We ran HSE06 hybrid DFT on a H interstitial defect paired with an O interstitial in β-Ga2O3 and found that its (2+/+) defect level above the top of the valence band is 0.89 eV, its (2+/+) defect level below the bottom of the conduction band is 3.30 eV, its (+/-) defect level above the top of the valence band is 2.56 eV and its (+/-) defect level below the bottom of the conduction band is 1.63 eV. We ran HSE06 hybrid DFT on substitutional Zr on the In site in ZnInGaO4 in R3m (remark: further charges may be stable) and found that its (+/0) defect level above the top of the valence band is 3.00 eV and its (+/0) defect level below the bottom of the conduction band is 0.03 eV. We ran DD-RSH-CAM on O vacancy in LaV3O9 in P21/m (site 2e at 0.07 0.25 0.35) (remark: further charges may be stable) and found that its (2+/+) defect level above the top of the valence band is 2.13 eV, its (2+/+) defect level below the bottom of the conduction band is 3.54 eV, its (+/0) defect level above the top of the valence band is 4.02 eV and its (+/0) defect level below the bottom of the conduction band is 1.65 eV. When a Cu antisite on the Zn site in stannite Cu2ZnSiTe4 is calculated with r2SCAN+rVV10 with HSE06 band edges, the (0/-) defect level above the top of the valence band is 0.04 eV and the (0/-) defect level below the bottom of the conduction band is 0.99 eV. When a substitutional Zn impurity paired with a H interstitial defect in Si is calculated with HSE06 hybrid DFT (remark: at or just beyond a band edge in HSE06), the (+/0) defect level above the top of the valence band is -0.06 eV and the (+/0) defect level below the bottom of the conduction band is 1.21 eV. When substitutional F on the S site in LaCuOS in P4/nmm is calculated with HSE06 hybrid DFT, the (+/-) defect level above the top of the valence band is 1.53 eV and the (+/-) defect level below the bottom of the conduction band is 1.37 eV. When a Sn antisite on the N site in Sn2O(CN2) in Pccn is calculated with r2SCAN with HSE06 band edges, the (3+/+) defect level above the top of the valence band is 0.58 eV, the (3+/+) defect level below the bottom of the conduction band is 1.41 eV, the (+/0) defect level above the top of the valence band is 1.10 eV, the (+/0) defect level below the bottom of the conduction band is 0.89 eV, the (0/-) defect level above the top of the valence band is 1.10 eV and the (0/-) defect level below the bottom of the conduction band is 0.89 eV. When substitutional Sb on the Se site in gamma-InSe (site 3a at 0 0 0.28) is calculated with r2SCAN+rVV10 with HSE06 band edges, the (0/-) defect level above the top of the valence band is 0.15 eV and the (0/-) defect level below the bottom of the conduction band is 1.00 eV. We ran HSE06 hybrid DFT on C on O's site in SmOF in R-3m (remark: further charges may be stable; 4f levels left out) and found that its (-/2-) defect level above the top of the valence band is 4.01 eV and its (-/2-) defect level below the bottom of the conduction band is 2.23 eV. When substitutional Cl on the O site in Sr2Bi2O7 in Imma (site 8h at 0 0.09 0.27) is calculated with HSE06 hybrid DFT (remark: further charges may be stable), the (+/0) defect level above the top of the valence band is 1.66 eV and the (+/0) defect level below the bottom of the conduction band is 0.01 eV. When substitutional Sr on the Zr site paired with a H interstitial defect in monoclinic ZrO2 in P2_1/c is calculated with r2SCAN meta-GGA, the (-/3-) defect level above the top of the valence band is 3.58 eV. We ran r2SCAN with HSE06 band edges on interstitial H in 21R-SiC in R3m and found that its (+/-) defect level above the top of the valence band is 1.83 eV and its (+/-) defect level below the bottom of the conduction band is 0.91 eV. We ran DD-RSH-CAM on substitutional F on the Se site in RuSe2 in Pa-3 and found that its (+/0) defect level above the top of the valence band is 0.79 eV and its (+/0) defect level below the bottom of the conduction band is 0.41 eV. When the S vacancy in Cd3BeS4 in P-43m is calculated with HSE06 hybrid DFT, the (2+/0) defect level above the top of the valence band is 1.26 eV and the (2+/0) defect level below the bottom of the conduction band is 1.50 eV. We ran HSE06 hybrid DFT on substitutional Cl on the S site in CsCuS4 in P2_12_12_1 (site 4a at 0.18 0.9 0.1) and found that its (+/0) defect level above the top of the valence band is 0.56 eV, its (+/0) defect level below the bottom of the conduction band is 2.29 eV, its (0/-) defect level above the top of the valence band is 1.34 eV and its (0/-) defect level below the bottom of the conduction band is 1.51 eV. When a Te interstitial in beta-TeO3 is calculated with DD-RSH-CAM, the (6+/5+) defect level above the top of the valence band is 1.25 eV, the (6+/5+) defect level below the bottom of the conduction band is 2.81 eV, the (5+/4+) defect level above the top of the valence band is 1.27 eV, the (5+/4+) defect level below the bottom of the conduction band is 2.79 eV, the (4+/2+) defect level above the top of the valence band is 2.71 eV and the (4+/2+) defect level below the bottom of the conduction band is 1.35 eV. When substitutional Cr on the Cd site in ordered CdSe0.5S0.5 in P3m1 (site 1b at 1/3 2/3 0.48) is calculated with r2SCAN+rVV10 with HSE06 band edges, the (2+/+) defect level above the top of the valence band is 0.08 eV, the (2+/+) defect level below the bottom of the conduction band is 1.66 eV, the (+/0) defect level above the top of the valence band is 0.92 eV and the (+/0) defect level below the bottom of the conduction band is 0.81 eV. We ran r2SCAN with HSE06 band edges on Tb on Ba's site in BaMg(CO3)2 in R-3c (remark: 4f levels left out) and found that its (2-/3-) defect level above the top of the valence band is 5.57 eV and its (2-/3-) defect level below the bottom of the conduction band is 0.71 eV. When a Zn antisite on the Se site in ordered Mg0.5Zn0.5Se in Pmc2_1 (site 2b at 0.5 0.34 0.87) is calculated with r2SCAN+rVV10 with HSE06 band edges (remark: further charges may be stable), the (2+/+) defect level above the top of the valence band is 1.39 eV, the (2+/+) defect level below the bottom of the conduction band is 1.61 eV, the (+/0) defect level above the top of the valence band is 1.92 eV, the (+/0) defect level below the bottom of the conduction band is 1.08 eV, the (0/-) defect level above the top of the valence band is 2.70 eV and the (0/-) defect level below the bottom of the conduction band is 0.30 eV. When Cl on O's site in KTlO2 in R-3m is calculated with HSE06 hybrid DFT (remark: further charges may be stable), the (+/0) defect level above the top of the valence band is 2.05 eV and the (+/0) defect level below the bottom of the conduction band is 0.03 eV. We ran DD-RSH-CAM on a H interstitial defect in Ga5As3Se3 in Pmm2 (remark: further charges may be stable) and found that its (+/-) defect level above the top of the valence band is 1.59 eV and its (+/-) defect level below the bottom of the conduction band is 0.11 eV. We ran HSE06 hybrid DFT on interstitial O in beta-AgVO3 in Cm and found that its (+/0) defect level above the top of the valence band is 0.51 eV, its (+/0) defect level below the bottom of the conduction band is 2.34 eV, its (0/2-) defect level above the top of the valence band is 1.98 eV and its (0/2-) defect level below the bottom of the conduction band is 0.87 eV. When substitutional In on the Ge site in orthorhombic Ru2Ge3 (site 8d at 0.13 0.4 0.4) is calculated with r2SCAN with HSE06 band edges, the (0/-) defect level above the top of the valence band is 0.00 eV and the (0/-) defect level below the bottom of the conduction band is 0.87 eV. When Br on Se's site in rock-salt SrSe in Fm-3m is calculated with r2SCAN+rVV10 with HSE06 band edges (remark: further charges may be stable), the (+/0) defect level above the top of the valence band is 3.02 eV and the (+/0) defect level below the bottom of the conduction band is 0.05 eV. We ran r2SCAN with HSE06 band edges on substitutional F on the O site in Cd2BeO3 in Cmc2_1 (site 8b at 0.14 0.19 0.55) (remark: further charges may be stable) and found that its (+/0) defect level above the top of the valence band is 2.12 eV and its (+/0) defect level below the bottom of the conduction band is 0.03 eV. When substitutional P on the O site in Si2ON2 in Cmc2_1 is calculated with r2SCAN with HSE06 band edges, the (+/0) defect level above the top of the valence band is 1.12 eV, the (+/0) defect level below the bottom of the conduction band is 5.49 eV, the (0/-) defect level above the top of the valence band is 3.05 eV and the (0/-) defect level below the bottom of the conduction band is 3.56 eV. When N on Te's site in Cu2CdGeTe4 in I-42m is calculated with HSE06 hybrid DFT, the (0/-) defect level above the top of the valence band is 0.04 eV and the (0/-) defect level below the bottom of the conduction band is 0.65 eV. We ran r2SCAN+rVV10 with HSE06 band edges on the S vacancy in PtP2S6 in C2 (site 4c at 0.24 0.84 0.24) (remark: further charges may be stable) and found that its (0/-) defect level above the top of the valence band is 1.20 eV and its (0/-) defect level below the bottom of the conduction band is 0.71 eV. When substitutional F on the O site in Ca2LaNbO6 in Pc (site 2a at 0.97 0.47 0.81) is calculated with HSE06 hybrid DFT (remark: further charges may be stable), the (+/0) defect level above the top of the valence band is 4.43 eV and the (+/0) defect level below the bottom of the conduction band is 0.67 eV. When substitutional La on the Ba site in Ba4TiSb4 in P4_2/nmc is calculated with HSE06 hybrid DFT, the (+/0) defect level above the top of the valence band is 0.76 eV and the (+/0) defect level below the bottom of the conduction band is 0.33 eV. We ran HSE06 hybrid DFT on a H interstitial defect in Cu2In2SeS3 in C2 and found that its (+/0) defect level above the top of the valence band is 1.08 eV and its (+/0) defect level below the bottom of the conduction band is 0.01 eV. When substitutional Fe on the Ga site in GaAl2N3 in Cc is calculated with HSE06 hybrid DFT, the (+/0) defect level above the top of the valence band is 0.29 eV, the (+/0) defect level below the bottom of the conduction band is 4.28 eV, the (0/-) defect level above the top of the valence band is 3.19 eV and the (0/-) defect level below the bottom of the conduction band is 1.37 eV.